When Ag2Cu3 (space group P4/mmm) is calculated with MS1 (remark: doubtful: it includes the strain energy of another functional's geometry), the formation energy from the elements is 0.06 eV atom⁻¹.

When CdAg2SiS2Se2 (space group Fmm2, no. 42) is calculated with PBEsol, the electron effective mass is 0.11 m₀.

We ran r2SCAN on the ZnRuBaP(100) surface (space group P4/nmm, no. 129) (7.9 Å thin film) and found that its γ_surf is 0.79 J/m2.

We ran HSE06 on the (001) surface of Mg5MnPt6 (space group Immm) (18.7 Å film) and found that its magnetic moment is 0.41 Bohr magnetons per atom.